Simulation summary

a 2-atom Ir cluster on β-Si3N4(10-10) with 4.5 NH2 and 4.5 NH per nm², lowest heaped or upright form by r²SCAN+rVV10 (remark: may include a change of the surface itself; an atom lies within the surface) → d_min(Ir-Ir) in the cluster 2.25 Å, nearest-neighbour distance to surface N 2.11 Å, overall charge state of the cluster from Bader charge analysis -0.28 e, net Hirshfeld spin moment of the cluster 2.0 Bohr magnetons, adhesion energy of the cluster to the support, without cluster relaxation energy (positive = attractive) 2.73 eV
6-atom iridium nucleus on the clean ZrN(100) surface, minimum-energy piled-up or vertical arrangement by r²SCAN+rVV10 (remark: the program warned about an electronic state) → d_min(Ir-Ir) in the cluster 2.40 Å, nearest-neighbour distance to surface N 1.99 Å, overall charge state of the cluster from Bader charge analysis -3.13 e, net Hirshfeld spin moment of the cluster 0.9 Bohr magnetons, adhesion energy of the cluster to the support, without cluster relaxation energy (positive = attractive) 19.52 eV
cluster of 4 iridium atoms on the (101) face of α-cristobalite SiO₂ bearing 4.9 NH₂ groups per square nanometer, most favorable lying-down configuration by r²SCAN+rVV10 (remark: may include a change of the surface itself; the surface is metastable, as it has a lower form) → d_min(Ir-Ir) in the cluster 2.39 Å, nearest-neighbour distance to surface N 2.09 Å, overall charge state of the cluster from Bader charge analysis -0.31 e, net Hirshfeld spin moment of the cluster 3.9 Bohr magnetons, adhesion energy of the cluster to the support, without cluster relaxation energy (positive = attractive) 4.23 eV
Ir6 cluster on Cu(100), most favorable lying-down configuration by r²SCAN+rVV10 → d_min(Ir-Ir) in the cluster 2.44 Å, nearest-neighbour distance to surface Cu 2.51 Å, overall charge state of the cluster from Bader charge analysis -1.45 e, net Hirshfeld spin moment of the cluster 2.0 Bohr magnetons, adhesion energy of the cluster to the support, without cluster relaxation energy (positive = attractive) 15.86 eV
cluster of 6 Ir atoms on the bare monoclinic HfO₂(1̄11) surface, minimum-energy piled-up or vertical arrangement by r²SCAN+rVV10 → d_min(Ir-Ir) in the cluster 2.41 Å, nearest-neighbour distance to surface O 1.97 Å, overall charge state of the cluster from Bader charge analysis -0.06 e, net Hirshfeld spin moment of the cluster 3.7 Bohr magnetons, adhesion energy of the cluster to the support, without cluster relaxation energy (positive = attractive) 8.87 eV
3-atom iridium nucleus on the clean GaN(101̄0) surface, most favorable lying-down configuration by r²SCAN+rVV10 → d_min(Ir-Ir) in the cluster 2.40 Å, nearest-neighbour distance to surface N 2.01 Å, overall charge state of the cluster from Bader charge analysis -0.13 e, net Hirshfeld spin moment of the cluster 2.6 Bohr magnetons, adhesion energy of the cluster to the support, without cluster relaxation energy (positive = attractive) 8.38 eV
clean Ti-terminated TiN(111) surface with an adsorbed Ir_5 cluster, most favorable lying-down configuration by DFT (PBEsol) (remark: includes a change of the slab's own moment; the slab's magnetism may be an artefact) → d_min(Ir-Ir) in the cluster 2.87 Å, nearest-neighbour distance to surface Ti 2.36 Å, overall charge state of the cluster from Bader charge analysis -5.14 e, net Hirshfeld spin moment of the cluster 0.0 Bohr magnetons, adhesion energy of the cluster to the support, without cluster relaxation energy (positive = attractive) 33.53 eV
Ir5 cluster on Rh(111), most favorable lying-down configuration by DFT (PBEsol) → d_min(Ir-Ir) in the cluster 2.52 Å, nearest-neighbour distance to surface Rh 2.52 Å, overall charge state of the cluster from Bader charge analysis -0.29 e, net Hirshfeld spin moment of the cluster 0.0 Bohr magnetons, adhesion energy of the cluster to the support, without cluster relaxation energy (positive = attractive) 15.37 eV
a 2-atom Ir cluster on bare Ge(100), with buckled dimers (p(2×2)), lowest form found, including any reaction with the surface by r²SCAN+rVV10 (remark: may include a change of the surface itself; an atom lies within the surface; it reacts with the surface, and a lower structure may well be missing) → d_min(Ir-Ir) in the cluster 2.77 Å, nearest-neighbour distance to surface Ge 2.28 Å, overall charge state of the cluster from Bader charge analysis -1.52 e, net Hirshfeld spin moment of the cluster 0.0 Bohr magnetons, adhesion energy of the cluster to the support, without cluster relaxation energy (positive = attractive) 11.14 eV
Ir_3 on Si(111):CH₃, one CH₃ per outermost Si atom, most favorable lying-down configuration by r²SCAN+rVV10 (remark: may include a change of the surface itself; the flat form may be barely stable, or a saddle) → d_min(Ir-Ir) in the cluster 2.21 Å, nearest-neighbour distance to surface H 2.21 Å, overall charge state of the cluster from Bader charge analysis -0.05 e, net Hirshfeld spin moment of the cluster 1.1 Bohr magnetons, adhesion energy of the cluster to the support, without cluster relaxation energy (positive = attractive) 0.64 eV
2-atom Ir cluster on bare Si0.5Ge0.5(100), with buckled dimers (p(2×2)), lowest energy found, reactions with the surface allowed by r²SCAN+rVV10 (remark: may include a change of the surface itself; an atom lies within the surface; it reacts with the surface, and a lower structure may well be missing) → d_min(Ir-Ir) in the cluster 2.83 Å, nearest-neighbour distance to surface Si 2.27 Å, overall charge state of the cluster from Bader charge analysis -3.31 e, net Hirshfeld spin moment of the cluster 0.0 Bohr magnetons, adhesion energy of the cluster to the support, without cluster relaxation energy (positive = attractive) 11.23 eV
2-atom iridium nucleus on the clean TaC(100) surface, most favorable lying-down configuration by r²SCAN+rVV10 → d_min(Ir-Ir) in the cluster 2.59 Å, nearest-neighbour distance to surface C 1.89 Å, overall charge state of the cluster from Bader charge analysis -1.11 e, net Hirshfeld spin moment of the cluster 0.0 Bohr magnetons, adhesion energy of the cluster to the support, without cluster relaxation energy (positive = attractive) 9.24 eV